[HSE] ZnAl in P4/nmm, No. 129, neutral vacant Zn site, 32-atom supercell, Zn-rich conditions (remark: doubtful: it includes the strain energy of another functional's geometry): formation energy = 0.54 eV
[HSE] Mg4Pt2GaSi in P-6m2, No. 187, neutral vacant Pt site (next to 3 Ga), 32-atom cell, chemical potentials of the pure elements (remark: doubtful: it includes the strain energy of another functional's geometry): formation energy = 4.37 eV
[GGA-PBEsol] CaTi2Ir3 in P4/mmm, No. 123, neutral native Ir interstitial, 54-atom cell, chemical potentials of the pure elements: formation energy = 3.42 eV
[r2SCAN+D3(BJ)] InAl5N3As3 in Cm, No. 8, neutral Al-on-As antisite (site 2 of 3), 36-atom cell, chemical potentials of the pure elements (remark: doubtful: it includes the strain energy of another functional's geometry): formation energy = 2.99 eV
[r²SCAN] MnPt8 in I4/mmm, No. 139, neutral vacant Pt site (next to 2 Mn and 10 Pt), 27-atom supercell, Mn-rich conditions: formation energy = 0.73 eV
[PET-OMat-S (machine-learned potential)] Ca6Ag16N in Im-3m, No. 229, neutral vacant Ag site (12-fold site), 46-atom cell, chemical potentials of the pure elements: formation energy = 0.78 eV
[r2SCAN+D3(BJ)-ATM] Ca3Mg2Al in P2/m, No. 10, neutral Mg-on-Al antisite, 48-atom cell, chemical potentials of the pure elements (remark: doubtful: it includes the strain energy of another functional's geometry): formation energy = 0.24 eV
[r2SCAN+SOC] Zr5Pb3 in P63/mcm, neutral Pb vacancy, 32-atom cell, Pb-rich (remark: doubtful: it includes the strain energy of another functional's geometry): formation energy = 3.43 eV
[HSE] Sr4MoVO8 in Cmmm, neutral Sr interstitial, 28-atom cell, from the pure elements (remark: doubtful: it includes the strain energy of another functional's geometry): formation energy = 3.00 eV
[r2SCAN+rVV10] W3CrCN3 in P3m1, No. 156, neutral Cr-on-W antisite (site 2 of 3), 32-atom cell, chemical potentials of the pure elements: formation energy = -0.15 eV
[GGA-PBEsol] Y2Ir4GeSi3 in P-4m2, neutral B interstitial, 30-atom cell, from the pure elements: formation energy = 1.11 eV
[optB86b-vdW] HfSn3S7Se in R3m, No. 160, neutral vacant S site (site 2 of 3), 24-atom cell, chemical potentials of the pure elements (remark: doubtful: it includes the strain energy of another functional's geometry): formation energy = 1.48 eV
[GGA-PBEsol] InBr (indium(I) bromide) in Cmcm, No. 63, neutral Li interstitial defect, 24-atom supercell, Br-rich conditions: formation energy = -0.37 eV
[HSE] ScTl2InBr6 in R3, No. 146, neutral vacant Tl site (site 2 of 2), 30-atom cell, chemical potentials of the pure elements (remark: doubtful: it includes the strain energy of another functional's geometry): formation energy = 1.89 eV
[r²SCAN] Sc6ReO12 in R-3, No. 148, neutral vacant O site (3-fold site), 38-atom cell, chemical potentials of the pure elements (remark: doubtful: the cell isn't fully relaxed): formation energy = 4.18 eV
[r²SCAN] hexagonal gadolinium trihydride in P-3c1, No. 165, neutral vacant H site (9-fold site), 24-atom supercell, Gd-rich conditions (remark: doubtful: it includes the strain energy of another functional's geometry): formation energy = 0.02 eV
[r2SCAN+rVV10] ScWCr4 in F-43m, No. 216, neutral Sc-on-Cr antisite, 24-atom cell, chemical potentials of the pure elements (remark: doubtful): formation energy = 1.69 eV
[HSE] AuNiSb in F-43m, No. 216, neutral B interstitial defect, 24-atom cell, chemical potentials of the pure elements (remark: doubtful: it includes the strain energy of another functional's geometry): formation energy = 1.86 eV
[GGA-PBEsol] Cr8Ru in I4/mmm, No. 139, neutral C interstitial defect, 27-atom supercell, Ru-rich conditions: formation energy = 1.50 eV
[SevenNet-0 (machine-learned potential)] K2IrF6 (potassium hexafluoroiridate(IV)) in P-3m1, No. 164, neutral Ir-on-K antisite, 27-atom cell, chemical potentials of the pure elements: formation energy = 6.15 eV
[GGA-PBEsol] La2Rh3Ge in R-3m, neutral B interstitial, 24-atom cell, from the pure elements: formation energy = 1.86 eV
[rMS-RPBEl] Ta3Nb5P8 in Cm, neutral P vacancy (site 4 of 8), 32-atom cell, from the pure elements (remark: doubtful: it includes the strain energy of another functional's geometry): formation energy = 4.28 eV
[r2SCAN+SOC] PtGeTe in Pca21, neutral Te vacancy, 24-atom cell, from the pure elements (remark: doubtful: it includes the strain energy of another functional's geometry): formation energy = 2.17 eV
[rMS-RPBEl] FeCoNiAl in F-43m, No. 216, neutral Co-on-Al antisite, 32-atom cell, chemical potentials of the pure elements (remark: doubtful: it includes the strain energy of another functional's geometry): formation energy = 1.49 eV
[HSE] Sc3Pt2Sn3 in P31m, No. 157, neutral vacant Sc site, 24-atom cell, chemical potentials of the pure elements (remark: doubtful: it includes the strain energy of another functional's geometry): formation energy = 2.67 eV
[rVV10] In4Ga4S3Se5 in P3m1, neutral S vacancy (site 3 of 3), 48-atom cell, from the pure elements: formation energy = 2.79 eV
[GGA-PBEsol] Sc2NiIn8 in P4/mmm, neutral Sc vacancy, 33-atom cell, from the pure elements: formation energy = 1.60 eV
[GGA-PBEsol] InAl3P2Sb2 in P3m1, neutral Al vacancy (next to 4 Sb), 32-atom cell, from the pure elements (remark: doubtful): formation energy = 1.77 eV
[HSE] Ag5ZnIn in P4/mmm, neutral In interstitial, 28-atom cell, from the pure elements (remark: doubtful: it includes the strain energy of another functional's geometry): formation energy = -0.79 eV
[DFT-LDA] HfRh2Al5 in I4/mmm, No. 139, neutral native Al interstitial, 40-atom cell, chemical potentials of the pure elements (remark: doubtful: it includes the strain energy of another functional's geometry): formation energy = 1.36 eV
[PET-OMat-S (machine-learned potential)] MgRhCo2C in P4/mmm, No. 123, neutral vacant Rh site, 30-atom cell, chemical potentials of the pure elements: formation energy = 1.04 eV
[r²SCAN] Sc4IrCu2Zn in R-3m, No. 166, neutral vacant Zn site, 32-atom cell, chemical potentials of the pure elements: formation energy = 1.44 eV